Calculated properties

HSE06@PBE gives monoclinic aluminum niobate in C2/m, No. 12 a calculated band gap of 5.68 eV.